Relaxed structures from a DFT study of the etch step (*O)2Si(CH3)2 + HF(g) + H2O(g) → (*O)2SiF(CH3) + CH4(g) + H2O(g) (HF replacing CH3, with H2O as the proton's relay) on amorphous SiO2 with 4.1 Si-CH3 per nm²

They can include metastable forms, forms that only their symmetry keeps from distorting, and reference structures, such as a clean host or a free molecule. Many lattices were held, and may come from another functional. Learned potentials proposed many of the starting structures, and made any amorphous part.

A slab (6 C, 1 F, 27 H, 55 O and 29 Si atoms), relaxed in r2SCAN+rVV10 with the first 34 atoms held:
118
Lattice="12.0481 0 0 -0.1842 12.0409 0 0 0 27.5" pbc="T T F"
H 6.495 8.504 6
H 1.397 2.37 6.221
H 5.891 4.253 6.189
H 11.44 11.547 6.235
O 0.269 11.591 6.618
O 0.771 2.226 6.933
O 8.161 3.645 7.092
H 10.633 4.226 7.212
Si 6.606 3.958 7.436
Si 6.571 8.685 7.449
Si 0.771 0.764 7.654
O 7.192 10.182 7.743
H 2.94 4.14 7.884
Si 9.444 3.98 8.027
O 5.941 2.668 8.148
O 7.549 7.546 8.092
O 5.076 8.57 8.086
O 2.237 0.405 8.21
O 6.488 5.182 8.481
O 9.145 0.083 8.704
O 11.695 0.874 8.784
O 9.067 5.368 8.81
O 3.884 10.753 8.875
O 9.703 2.679 8.951
Si 7.654 6.183 8.968
Si 7.948 10.878 9
Si 3.326 0.06 9.347
Si 10.2 1.178 9.301
Si 4.285 9.267 9.312
O 8.806 9.659 9.647
O 2.968 8.441 9.835
O 6.863 11.426 10.101
O 5.329 9.28 10.562
O 2.308 11.819 10.685
Si 2.992 4.3 9.333
O 2.982 5.895 9.482
O 4.468 1.168 9.658
Si 5.352 2.521 9.662
O 4.368 3.754 9.993
O 1.779 3.606 10.154
O 7.332 6.446 10.533
Si 2.833 7.031 10.591
O 6.518 2.635 10.799
O 10.333 1.09 10.903
Si 9.228 9.489 11.204
O 1.411 6.823 11.334
O 10.702 10.062 11.443
O 11.716 3.275 11.58
O 4.15 7.015 11.575
Si 1.289 3.338 11.683
O 9.049 7.975 11.709
Si 7.102 11.449 11.711
O 9.02 3.142 11.819
Si 10.45 2.338 11.936
Si 4.982 8.402 11.917
Si 7.579 2.403 12.003
Si 7.713 7.09 11.969
Si 2.031 0.319 12.136
O 7.916 0.838 12.065
O 8.201 10.351 12.094
O 1.984 1.954 12.211
O 0.343 11.861 12.372
O 6.423 7.957 12.508
O 1.685 4.606 12.645
H 4.733 5.358 12.644
O 5.876 11.209 12.732
Si 1.181 6.157 12.813
O 3.959 9.242 12.839
Si 11.445 10.624 12.765
O 8.067 6.004 13.088
O 0.302 9.369 13.226
O 2.811 11.665 13.242
H 5.521 4.171 13.31
O 10.739 1.79 13.414
O 7 2.751 13.492
O 4.908 4.9 13.478
O 11.74 6.18 13.46
O 1.966 7.23 13.767
Si 3.384 10.305 13.932
O 10.386 11.224 13.857
H 10.369 4.313 14.189
H 8.872 3.472 14.284
Si 1.164 8.552 14.333
Si 5.993 11.195 14.396
Si 10.29 0.679 14.508
H 3.788 4.774 14.601
Si 8.571 5.871 14.65
H 7.129 9.099 14.706
H 8.331 10.38 14.702
O 8.722 1.019 14.815
C 9.442 4.249 14.763
O 6.177 0.689 14.885
Si 7.303 1.838 14.871
O 2.263 9.595 14.862
O 4.577 10.64 14.94
Si 11.348 6.626 15.025
O 9.759 6.962 15.001
C 7.33 10.12 15.04
F 3.178 4.724 15.336
O 0.089 8.018 15.407
H 6.291 5.548 15.544
H 6.813 7.221 15.673
H 9.692 3.948 15.78
C 7.146 6.185 15.777
H 0.283 0.648 15.856
H 11.911 4.353 15.894
C 11.269 0.82 16.051
H 7.305 10.13 16.134
C -0.081 5.383 16.241
C 7.037 2.796 16.412
H 6.021 3.202 16.404
H 0.975 5.603 16.427
H 11.163 1.808 16.507
H 7.731 3.606 16.61
H 10.941 0.074 16.779
H 7.425 6.036 16.825
H 7.091 2.083 17.241
H 11.437 5.461 17.196
